Calculated properties

hydroxylated m-HfO₂(-111) with terminal and bridging OH coverages of 2.3 and 2.3 nm⁻², Cl atom (in Cl4Ta; bonded to Ta, and to Hf of the surface; Cl-Ta 2.44 Å, Cl-surface Hf 2.81 Å) of the adsorbed product of the step O-H* + TaCl5 → O-TaCl4* + HCl, coverage 0.76 per nm² / r2SCAN ΔSCF on r2SCAN+rVV10 geometries (remark: not checked against measurements; the product may have lower forms) / ΔE_B(Cl 2p3/2) vs. the mean for inequivalent Ta-bound Cl in TaCl₅(g) -2.24 eV / initial-state part of the Cl 2p3/2 shift (relative to Cl bonded to Ta in gaseous TaCl5, the mean over its unlike such atoms) -1.19 eV / final-state (screening) part of the Cl 2p3/2 shift (relative to Cl bonded to Ta in gaseous TaCl5, the mean over its unlike such atoms) -1.05 eV
(110) surface of molybdenum with a 2×1 superstructure of oxygen in threefold hollows at half-monolayer coverage, Cl atom (bonded to 3 Mo of the surface) of reacted BCl3 (split into BCl2 (on Mo and O) and Cl (on Mo)), coverage 0.89 per nm² / PBEsol ΔSCF on r2SCAN+rVV10 geometries (remark: not checked against measurements; other products may be lower) / Cl 2p3/2 binding energy shift relative to Cl bonded to B in gas-phase BCl₃ (work function of the adsorbate-free surface added) -2.68 eV
pristine ruthenium (0001) substrate, Cl atom (in C3H7Cl2Si; bonded to Si, and to Ru of the surface; one of 2 alike) of reacted Si(nPr)Cl3 (split into C3H7Cl2Si (on Ru) and Cl (on Ru)), coverage 0.99 per nm² / PBEsol ΔSCF on r2SCAN+rVV10 geometries (remark: not checked against measurements; other products may be lower) / core-level Cl 2p3/2 binding-energy shift (relative to Cl bonded to Si in gaseous Si(nPr)Cl3, after adding the adsorbate-free surface's work function) -1.82 eV
bare NiSi(010), in the setting Pnma, whose b is the shortest axis, Cl atom (bonded to Si of the surface) of reacted TiCl4 (split into Cl3Ti (on Ni and Si) and Cl (on Si)), coverage 0.89 per nm² / PBEsol ΔSCF on r2SCAN+rVV10 geometries (remark: not checked against measurements; the thin slab distorts; the surface is metastable, as it has a lower form; other products may be lower) / Cl 2p3/2 binding energy shift relative to Cl bonded to Ti in gas-phase TiCl₄ (work function of the adsorbate-free surface added) -2.86 eV